DFT results

[r2SCAN+rVV10] monoclinic LaPb2NaCl8 (space group P2/m): me* along b = 0.64 m_e, conduction-band effective mass at 8° from the c axis = 2.0 m_e, effective electron mass at 8° to the a* axis = 17 m_e
[r²SCAN] orthorhombic PaMnLiS4 (space group Imma): me* along b = 3.2 m_e, electron effective mass along a = 7.2 m_e
[r2SCAN+rVV10] C32H32Br2N4Pd (space group P-1): effective mass of electrons in the [110] direction = 8.1 m_e
[r2SCAN+rVV10] monoclinic C13H9CoN5O5 (space group C2/c): conduction-band effective mass at 3° from the a axis = 6.3 m_e, me* along b = 17 m_e
[r2SCAN+rVV10] tetragonal CdCuTl2Br6 (space group I4/m): in-plane (ab) electron effective mass = 2.6 m_e, electron effective mass along c = 7.4 m_e
[r2SCAN+rVV10] triclinic PdTeBr2 (space group P-1): effective mass of electrons (17° from the normal to the a–c plane) = 0.46 m_e, electron effective mass me* at 28° to [10−1] = 0.64 m_e, electron effective mass me* at 17° to [111] = 0.86 m_e
[r²SCAN] tetragonal ordered AgGa0.5Al0.5S2 (space group I-4): in-plane (ab) electron effective mass = 0.23 m_e, electron effective mass along c = 0.22 m_e
[r2SCAN+U+rVV10] monoclinic FeNaKCl4 (space group P2_1): electron effective mass along a = 15 m_e, me* along b = 26 m_e